Computed values

Within ωB97M-V/SMD//B3LYP-D4 with no outer waters, the aqueous conversion of [Fe(C2H5O7P2)(OH)(H2O)3]⁻ (octahedral, sextet, ligand bound by 2 phosphoryl O, protonated at alcohol O and phosphoryl O) to [Fe(C2H6O7P2)(OH)2(H2O)2]⁻ (octahedral, sextet, ligand bound by 2 phosphoryl O, protonated at alcohol O and phosphoryl O ×2) (balanced by liquid water; ligand, in any protonation state: 1-hydroxyethane-1,1-diphosphonate) (remark: not checked against measurements) is found to have a standard Gibbs energy change at 25 °C of 22.4 kJ/mol.
Within ωB97M-V/SMD//B3LYP-D4 with no outer waters, the aqueous conversion of [Cu(C2H7NO)2(H2O)2]²⁺ (octahedral, doublet, ligand bound by 2 alcohol OH and 2 amine N, protonated at coordinated alcohol O ×2) to [Cu(C2H7NO)2(H2O)]²⁺ (square pyramidal, doublet, ligand bound by 2 alcohol OH and 2 amine N, protonated at coordinated alcohol O ×2) (balanced by liquid water; ligand, in any protonation state: ethanolamine) (remark: not checked against measurements) is found to have a standard Gibbs energy change at 25 °C of 2.0 kJ/mol.
Within r2SCAN-D4/SMD//B3LYP-D4 with no outer waters, the aqueous conversion of [Ni(C2H3O2)(H2O)5]⁺ (octahedral, triplet, ligand bound by 1 carboxyl O) to [Ni(C2H3O2)(H2O)4]⁺ (octahedral, triplet, ligand bound by 2 carboxyl O) (balanced by liquid water; ligand, in any protonation state: acetate) (remark: not checked against measurements) is found to have a standard Gibbs energy change at 25 °C of 6.5 kJ/mol.
Within r2SCAN-D4/SMD//B3LYP-D4 with no outer waters, the aqueous conversion of [Ca(NH2OH)(H2O)7]²⁺ (square antiprismatic, singlet, ligand bound by 1 O on N, protonated at amine N) to [Ca(NH2OH)(H2O)8]²⁺ (tricapped trigonal prismatic, singlet, ligand bound by 1 amine N, protonated at O on N) (balanced by liquid water; ligand, in any protonation state: hydroxylamine) (remark: not checked against measurements) is found to have a standard Gibbs energy change at 25 °C of 16.0 kJ/mol.
the aqueous conversion of [Co(C2H3N3)(H2O)5]²⁺ (octahedral, quartet, ligand bound by 1 ring N, protonated at ring N) to [Co(C2H3N3)(H2O)4]²⁺ (trigonal bipyramidal, quartet, ligand bound by 1 ring N, protonated at ring N) (balanced by liquid water; ligand, in any protonation state: 1,2,3-triazole) was studied in ωB97M-V/SMD//B3LYP-D4 with no outer waters (remark: not checked against measurements), where its standard Gibbs energy change at 25 °C equals 20.0 kJ/mol.
Within LC-ωPBE-D3(BJ)/SMD//B3LYP-D4 with no outer waters, the aqueous conversion of [Ta(C4H4O6)(OH)3(H2O)] (distorted octahedral, singlet, ligand bound by 1 alcohol O and 1 carboxyl O, protonated at alcohol O and carboxyl O) to [Ta(C4H4O6)(OH)3(H2O)2] (pentagonal bipyramidal, singlet, ligand bound by 1 alcohol O and 1 carboxyl O, protonated at alcohol O and carboxyl O) (balanced by liquid water; ligand, in any protonation state: L-tartrate) (remark: not checked against measurements) is found to have a standard Gibbs energy change at 25 °C of 37.3 kJ/mol.
the aqueous conversion of [Ru(C2HO4)(H2O)5]²⁺ (octahedral, doublet, ligand bound by 1 carboxyl O, protonated at carboxyl O) to [Ru(C2HO4)(H2O)4]²⁺ (octahedral, doublet, ligand bound by 2 carboxyl O, protonated at carboxyl O) (balanced by liquid water; ligand, in any protonation state: oxalate) was studied in ωB97M-V/SMD//B3LYP-D4 with 12 explicit outer waters and a learned potential's vibrations (remark: not checked against measurements; unsure by about 10 kJ/mol; a structure keeps a stray imaginary mode), where its standard Gibbs energy change at 25 °C equals 24.0 kJ/mol.
the aqueous conversion of [Ga(C2H6O2)(H2O)4]³⁺ (octahedral, singlet, ligand bound by 2 alcohol OH, protonated at coordinated alcohol O ×2) to [Ga(C2H6O2)(H2O)5]³⁺ (octahedral, singlet, ligand bound by 1 alcohol OH, protonated at alcohol O and coordinated alcohol O) (balanced by liquid water; ligand, in any protonation state: ethylene glycol) was studied in ωB97M-V/SMD//B3LYP-D4 with no outer waters (remark: not checked against measurements), where its standard Gibbs energy change at 25 °C equals -6.5 kJ/mol.
the aqueous conversion of [Co(NO3)(OH)(H2O)4] (octahedral, quartet, ligand bound by 1 O) to [Co(NO3)(OH)(H2O)3] (octahedral, quartet, ligand bound by 2 O) (balanced by liquid water; ligand, in any protonation state: nitrate) was studied in ωB97M-V/SMD//B3LYP-D4 with 12 explicit outer waters and a learned potential's vibrations (remark: not checked against measurements; unsure by about 10 kJ/mol), where its standard Gibbs energy change at 25 °C equals 14.0 kJ/mol.
Within LC-ωPBE-D3(BJ)/SMD//B3LYP-D4 with no outer waters, the aqueous conversion of [CoCl5(H2O)]²⁻ (octahedral, singlet) to [CoCl5(H2O)]²⁻ (octahedral, quintet) (remark: not checked against measurements; a closed shell was kept, though an open one is lower; a species may have a lower form) is found to have a standard Gibbs energy change at 25 °C of 13.7 kJ/mol.
Within ωB97M-V/SMD//B3LYP-D4 with 12 explicit outer waters and a learned potential's vibrations, the aqueous conversion of [BiF2(H2O)5]⁺ (pentagonal bipyramidal, singlet) to [BiF2(H2O)6]⁺ (square antiprismatic, singlet) (atom balance closed with H2O(liq)) (remark: not checked against measurements; unsure by about 10 kJ/mol) is found to have a standard Gibbs energy change at 25 °C of 4.0 kJ/mol.
the aqueous conversion of [Mg(HO2)(H2O)5]⁺ (octahedral, singlet, ligand bound by 1 O, protonated at O) to [Mg(HO2)(H2O)4]⁺ (trigonal bipyramidal, singlet, ligand bound by 1 O, protonated at O) (balanced by liquid water; ligand, in any protonation state: peroxide) was studied in PBE0-D3(BJ)/SMD//B3LYP-D4 with no outer waters (remark: not checked against measurements), where its standard Gibbs energy change at 25 °C equals 5.4 kJ/mol.
Within PBE0-D3(BJ)/SMD//B3LYP-D4 with no outer waters, the aqueous conversion of [Al(C4H3O6)(H2O)3] (octahedral, singlet, ligand bound by 1 alcohol O and 2 carboxyl O, protonated at alcohol O) to [Al(C4H4O6)(OH)(H2O)2] (octahedral, singlet, ligand bound by 1 alcohol OH and 2 carboxyl O, protonated at alcohol O and coordinated alcohol O) (balanced by liquid water; ligand, in any protonation state: L-tartrate) (remark: not checked against measurements) is found to have a standard Gibbs energy change at 25 °C of 9.9 kJ/mol.
Within PBE0-D3(BJ)/SMD//B3LYP-D4 with no outer waters, the aqueous conversion of [CdCl2(H2O)4] (octahedral, singlet) to [CdCl2(H2O)3] (trigonal bipyramidal, singlet) (balanced by liquid water) (remark: not checked against measurements) is found to have a standard Gibbs energy change at 25 °C of -10.2 kJ/mol.
the aqueous conversion of [Co(C3H5O3)(H2O)5]⁺ (octahedral, quartet, ligand bound by 1 carboxyl O, protonated at alcohol O) to [Co(C3H5O3)(H2O)4]⁺ (octahedral, quartet, ligand bound by 1 alcohol OH and 1 carboxyl O, protonated at coordinated alcohol O) (balanced by liquid water; ligand, in any protonation state: L-lactate) was studied in LC-ωPBE-D3(BJ)/SMD//B3LYP-D4 with no outer waters (remark: not checked against measurements), where its standard Gibbs energy change at 25 °C equals -7.1 kJ/mol.
Within PBE0-D3(BJ)/SMD//B3LYP-D4 with no outer waters, the aqueous conversion of [Cd(C4H4O6)(H2O)5] (capped trigonal prismatic, singlet, ligand bound by 1 alcohol OH and 1 carboxyl O, protonated at alcohol O and coordinated alcohol O) to [Cd(C4H4O6)(H2O)3] (octahedral, singlet, ligand bound by 1 alcohol OH and 2 carboxyl O, protonated at alcohol O and coordinated alcohol O) (balanced by liquid water; ligand, in any protonation state: L-tartrate) (remark: not checked against measurements) is found to have a standard Gibbs energy change at 25 °C of -18.3 kJ/mol.
the aqueous conversion of [Pb(C3H2O4)(H2O)3] (distorted seesaw, singlet, ligand bound by 1 carboxyl O) to [Pb(C3H2O4)(H2O)2] (seesaw, singlet, ligand bound by 2 carboxyl O) (balanced by liquid water; ligand, in any protonation state: malonate) was studied in ωB97M-V/SMD//B3LYP-D4 with no outer waters (remark: not checked against measurements), where its standard Gibbs energy change at 25 °C equals -11.4 kJ/mol.
the aqueous conversion of [Fe(C2H3O2)2(H2O)4]⁺ (octahedral, sextet, ligand bound by 2 carboxyl O) to [Fe(C2H3O2)2(H2O)3]⁺ (octahedral, sextet, ligand bound by 3 carboxyl O) (balanced by liquid water; ligand, in any protonation state: acetate) was studied in ωB97M-V/SMD//B3LYP-D4 with no outer waters (remark: not checked against measurements), where its standard Gibbs energy change at 25 °C equals 1.7 kJ/mol.
Within r2SCAN-D4/SMD//B3LYP-D4 with no outer waters, the aqueous conversion of [B(C3H3O4)(OH)2(H2O)] (tetrahedral, singlet, ligand bound by 1 carboxyl O, protonated at carboxyl O) to [B(C3H3O4)(OH)2] (trigonal planar, singlet, ligand bound by 1 carboxyl O, protonated at carboxyl O) (balanced by liquid water; ligand, in any protonation state: malonate) (remark: not checked against measurements) is found to have a standard Gibbs energy change at 25 °C of -9.6 kJ/mol.
Within ωB97M-V/SMD//B3LYP-D4 with 12 explicit outer waters and a learned potential's vibrations, the aqueous conversion of [Zr(C3H2O4)(OH)2(H2O)4] (dodecahedral, singlet, ligand bound by 2 carboxyl O) to [Zr(C3H2O4)(OH)2(H2O)3] (capped trigonal prismatic, singlet, ligand bound by 2 carboxyl O) (balanced by liquid water; ligand, in any protonation state: malonate) (remark: not checked against measurements; unsure by about 10 kJ/mol) is found to have a standard Gibbs energy change at 25 °C of 19.0 kJ/mol.
the aqueous conversion of [Pb(H2PO4)(H2O)4]⁺ (roughly square pyramidal, singlet, ligand bound by 1 phosphoryl O, protonated at phosphoryl O ×2) to [Pb(H2PO4)(H2O)5]⁺ (pentagonal pyramidal, singlet, ligand bound by 1 phosphoryl O, protonated at phosphoryl O ×2) (balanced by liquid water; ligand, in any protonation state: phosphate) was studied in ωB97M-V/SMD//B3LYP-D4 with no outer waters (remark: not checked against measurements), where its standard Gibbs energy change at 25 °C equals 6.2 kJ/mol.
Within r2SCAN-D4/SMD//B3LYP-D4 with no outer waters, the aqueous conversion of [In(C2H4NO2)(H2O)4]²⁺ (octahedral, singlet, ligand bound by 1 amine N and 1 carboxyl O) to [In(C2H4NO2)(H2O)5]²⁺ (capped trigonal prismatic, singlet, ligand bound by 1 amine N and 1 carboxyl O) (balanced by liquid water; ligand, in any protonation state: glycinate) (remark: not checked against measurements) is found to have a standard Gibbs energy change at 25 °C of 12.7 kJ/mol.
Within ωB97M-V/SMD//B3LYP-D4 with no outer waters, the aqueous conversion of [Cu(C4H5NO4)(H2O)]⁻ (T-shaped, singlet, ligand bound by 1 amine N and 1 carboxyl O) to [Cu(C4H5NO4)(H2O)2]⁻ (seesaw, singlet, ligand bound by 1 amine N and 1 carboxyl O) (balanced by liquid water; ligand, in any protonation state: L-aspartate) (remark: not checked against measurements) is found to have a standard Gibbs energy change at 25 °C of 4.7 kJ/mol.
the aqueous conversion of [Fe(C6H4N3)(H2O)5]⁺ (octahedral, quintet, ligand bound by 1 ring N) to [Fe(C6H5N3)(OH)(H2O)4]⁺ (octahedral, quintet, ligand bound by 1 ring N, protonated at ring N) (balanced by liquid water; ligand, in any protonation state: benzotriazole) was studied in ωB97M-V/SMD//B3LYP-D4 with no outer waters (remark: not checked against measurements), where its standard Gibbs energy change at 25 °C equals 16.2 kJ/mol.